In4GaAlSb6 in Pmm2, no. 25 by r2SCAN+SOC (remark: doubtful) -> density of states within about 0.4 eV of the Fermi level 0.432 states/eV per atom
SrPt4Ga2 in P42/mnm, no. 136 by HISS -> density of states within about 0.4 eV of the Fermi level 0.300 states/eV per atom
Sc4NS in C2/m, B substituting for N, 1 in 6 by LDA -> density of states within about 0.4 eV of the Fermi level 0.712 states/eV per atom
Ta4Cr3 in P6/mmm, neutral Ta vacancy (14-fold site), 28-atom cell by WC -> density of states within about 0.4 eV of the Fermi level 0.898 states/eV per atom
IrRh3Co4Al8 in P4/mmm, no. 123 by PBEsol -> density of states within about 0.4 eV of the Fermi level 0.381 states/eV per atom, spin polarisation near the Fermi level 5.52 %, largest spin moment on one atom 0.234 μB, energy of mixing from RhCoAl2 and IrCoAl2 in the P4/mmm structure 3.312 meV/atom
PdAl2 in Fm-3m, Mn substituting for Al, 1 in 32 by HSE06 (remark: doubtful) -> density of states within about 0.4 eV of the Fermi level 0.296 states/eV per atom
PtPd6Au2 in C2/m, no. 12, neutral Pd vacancy (V_Pd) (next to 1 Au, 8 Pd and 3 Pt), 36-atom cell by HSE06 -> density of states within about 0.4 eV of the Fermi level 0.919 states/eV per atom
Ag12CuIn3 in P4/mmm, no. 123, neutral In self-interstitial (In_i), 32-atom cell by PBEsol -> density of states within about 0.4 eV of the Fermi level 0.281 states/eV per atom
Ca2RuRh3Si4 in P-4m2, no. 115, neutral Ca vacancy (V_Ca), 30-atom cell by OFR2 -> density of states within about 0.4 eV of the Fermi level 0.411 states/eV per atom
Ti3RhZn2 in P4mm, no. 99, Hg substituting for Zn (Hg_Zn) (next to 1 Rh, 9 Ti and 4 Zn), 1 in 8 by PBEsol -> density of states within about 0.4 eV of the Fermi level 0.810 states/eV per atom
Hf2Zr2TaS10 in P-3m1, neutral S vacancy (site 5 of 5), 45-atom cell by r2SCAN -> density of states within about 0.4 eV of the Fermi level 0.353 states/eV per atom
Hf3Te2 in I4/mmm, no. 139, vanadium substituting for Hf (10-fold site), 1 in 15 by BEEF-vdW -> density of states within about 0.4 eV of the Fermi level 0.614 states/eV per atom
TaAu5 in P4/mmm, no. 123, neutral Ta vacancy (V_Ta), 24-atom cell by r2SCAN+SOC -> density of states within about 0.4 eV of the Fermi level 0.428 states/eV per atom
Pd2Te3 in R-3c, no. 167 by MS-PBEl -> density of states within about 0.4 eV of the Fermi level 0.500 states/eV per atom
Rb2NbF6 in P-3m1, no. 164 by AM05 -> density of states within about 0.4 eV of the Fermi level 0.891 states/eV per atom
Cr3N2 in C2/m, no. 12 by r2SCAN -> density of states within about 0.4 eV of the Fermi level 0.785 states/eV per atom
MnPt6Zn5 in Cmmm, no. 65 by PBEsol (remark: not the ground state) -> density of states within about 0.4 eV of the Fermi level 0.274 states/eV per atom, spin polarisation near the Fermi level 2.35 %, shear modulus (Hill average) 76.11 GPa, Young's modulus (Hill average) 202.9 GPa, largest spin moment on one atom 3.741 μB, Poisson's ratio (Hill average) 0.333
CoSn2 in I4/mcm, Au substituting for Co, 1 in 8 by LDA -> density of states within about 0.4 eV of the Fermi level 0.537 states/eV per atom
MnPd5As in P4/mmm, no. 123 by r2SCAN+rVV10 -> density of states within about 0.4 eV of the Fermi level 0.303 states/eV per atom, spin polarisation near the Fermi level 26.36 %, largest spin moment on one atom 4.322 μB
PdNiZn5 in P4/mmm, no. 123, Fe substituting for Ni (Fe_Ni), 1 in 4 by r2SCAN -> density of states within about 0.4 eV of the Fermi level 0.339 states/eV per atom, spin polarisation near the Fermi level -6.67 %, largest spin moment on one atom 2.432 μB
Hf4AlC3 in P63/mmc, no. 194, neutral C vacancy (V_C) (site 1 of 2), 48-atom cell by r2SCAN -> density of states within about 0.4 eV of the Fermi level 0.248 states/eV per atom
Ba2SrMg in P4/mmm, Pb substituting for Mg, 1 in 8 by PBEsol -> density of states within about 0.4 eV of the Fermi level 1.267 states/eV per atom
Hf2Ge in I4/mcm, no. 140, Mg substituting for Ge (Mg_Ge), 1 in 8 by PBEsol -> density of states within about 0.4 eV of the Fermi level 0.573 states/eV per atom
Ni3CuS8 in R-3, no. 148 by r2SCAN+rVV10 (remark: doubtful: the cells may be in different spin or electronic states, so their differences needn't come from the stated change) -> density of states within about 0.4 eV of the Fermi level 0.631 states/eV per atom